tetragonal Pd2CuGa (P4/mmm), (001) biaxial strain, ε = +0.8% / MGGAC / DOS near EF (about ±0.2 eV): 0.194 states/eV per atom / mean Fermi speed: 6.429 10⁵ m/s
rhombohedral W2Mn3Co (R-3m), lattice parameters set to Nb2Mn3Co values / SCAN / DOS near EF (about ±0.2 eV): 1.047 states/eV per atom
hexagonal TaN (P63mc) / PBEsol / DOS near EF (about ±0.2 eV): 0.226 states/eV per atom
tetragonal LaCu2Ga2 (P4/nmm), lattice parameters set to SrCu2Ga2 values / AM05+U+SOC / DOS near EF (about ±0.2 eV): 0.666 states/eV per atom
Ca2Ag2PbSn3 (Cm), at 0.5 GPa / r²SCAN+SOC / DOS near EF (about ±0.2 eV): 0.301 states/eV per atom
MnAu3In (P21/m) / r²SCAN+rVV10 / DOS near EF (about ±0.2 eV): 0.289 states/eV per atom / degree of spin polarisation around EF: -13.95 % / largest single-site spin moment (m_max): 4.342 μ_B
orthorhombic MgZnLa2Al2 (Immm) / PBEsol / DOS near EF (about ±0.2 eV): 0.962 states/eV per atom
MgZnSi (P63/mmc) / r²SCAN+SOC / DOS near EF (about ±0.2 eV): 0.124 states/eV per atom
tetragonal HfPdAg (I4mm) / rMS-RPBEl / DOS near EF (about ±0.2 eV): 0.348 states/eV per atom / mean Fermi speed: 5.568 10⁵ m/s
monoclinic TiSnSSe3 (Cm), (100) biaxial strain, ε = +1% / r²SCAN-L / DOS near EF (about ±0.2 eV): 0.289 states/eV per atom
cubic GeSe (Pm-3m) / r2SCAN / DOS near EF (about ±0.2 eV): 0.558 states/eV per atom / mean Fermi speed: 7.411 10⁵ m/s
hexagonal Ti3Co2Au3 (P-62m) / LAK / DOS near EF (about ±0.2 eV): 0.656 states/eV per atom
WCo2Ni (P4/mmm), +2.4% uniaxial strain along [001] / r²SCAN+rVV10 (remark: doubtful: the average over energy may be far from the value at the Fermi level itself, and can even change the other way) / DOS near EF (about ±0.2 eV): 0.535 states/eV per atom
orthorhombic ZrTi2N (Cmmm) / HSE03 / DOS near EF (about ±0.2 eV): 0.310 states/eV per atom / mean Fermi speed: 4.934 10⁵ m/s
monoclinic Ti5Pt (C2/m) / PBEsol / DOS near EF (about ±0.2 eV): 1.455 states/eV per atom / Hill-averaged shear modulus GH: 55.40 GPa / VRH Young's modulus: 147.0 GPa / ν (Hill average): 0.327 / polycrystalline longitudinal sound velocity: 5.337 km/s / transverse sound velocity vt of the polycrystalline aggregate: 2.706 km/s
tetragonal TiRh, +3% strain applied along the [001] axis / HSE06 (remark: doubtful: the average over energy may be far from the value at the Fermi level itself, and can even change the other way) / DOS near EF (about ±0.2 eV): 0.726 states/eV per atom
orthorhombic Nb2NiPt (Pmm2), at p = 2 GPa / SOGGA11 / DOS near EF (about ±0.2 eV): 1.027 states/eV per atom / mean Fermi speed: 3.227 10⁵ m/s
tetragonal Li8Cu (I4/mmm) / HSE06 / DOS near EF (about ±0.2 eV): 0.378 states/eV per atom
trigonal MgYRh2Ge2 (P-3m1) / MS0 / DOS near EF (about ±0.2 eV): 0.415 states/eV per atom
orthorhombic WNi (Pmma) / HSE06 / DOS near EF (about ±0.2 eV): 0.564 states/eV per atom / mean Fermi speed: 4.652 10⁵ m/s
monoclinic V2Cr2C3 (C2/m), (001) biaxial strain, ε = +1% / TM / DOS near EF (about ±0.2 eV): 0.673 states/eV per atom
tetragonal Ta3Ni2 (I4/mmm) / PBEsol / DOS near EF (about ±0.2 eV): 0.755 states/eV per atom / Hill-averaged shear modulus GH: 62.94 GPa / VRH Young's modulus: 172.5 GPa / c11: 264.6 GPa / c12: 229.8 GPa / c13: 179.1 GPa
rhombohedral PrCuO3 (R-3c) / SOGGA / DOS near EF (about ±0.2 eV): 1.601 states/eV per atom / degree of spin polarisation around EF: 75.33 % / largest single-site spin moment (m_max): 1.499 μ_B
L12 NbRu3 / PBEsol+SOC / DOS near EF (about ±0.2 eV): 1.110 states/eV per atom
orthorhombic In2AgSb (Amm2) / OFR2 (remark: doubtful) / DOS near EF (about ±0.2 eV): 0.281 states/eV per atom
Y2Pt5P2 (P4/mmm), on the lattice of Y2Rh5P2 / TM / DOS near EF (about ±0.2 eV): 0.329 states/eV per atom
Eu2Pd2Ag (C2/c) / HSE06 / DOS near EF (about ±0.2 eV): 0.282 states/eV per atom / degree of spin polarisation around EF: 21.83 % / largest single-site spin moment (m_max): 6.979 μ_B
MnPtP (P4/nmm) / BEEF-vdW / DOS near EF (about ±0.2 eV): 0.660 states/eV per atom / degree of spin polarisation around EF: -33.13 % / largest single-site spin moment (m_max): 2.272 μ_B / E_MCA (positive: easy axis, negative: easy plane): -0.344 meV atom⁻¹ / MAE per unit volume (positive for easy-axis anisotropy): -4.061 MJ/m³ / local orbital moment on the most magnetic species: 0.016 μ_B
tetragonal MoW7 (P4/mmm) / MS-PBEl / DOS near EF (about ±0.2 eV): 0.495 states/eV per atom
rhombohedral PdAg6 (R-3m) / PBEsol / DOS near EF (about ±0.2 eV): 0.274 states/eV per atom
tetragonal Y4HfRh5 (P4/mmm), [001] axis strained by +1.5%, remaining dimensions unchanged / PBEsol / DOS near EF (about ±0.2 eV): 0.485 states/eV per atom
tetragonal NbAgSi2 (P4/nmm) / PBEsol / DOS near EF (about ±0.2 eV): 0.237 states/eV per atom / Hill-averaged shear modulus GH: 85.94 GPa / VRH Young's modulus: 219.1 GPa / c11: 268.5 GPa / c12: 162.4 GPa / c13: 94.17 GPa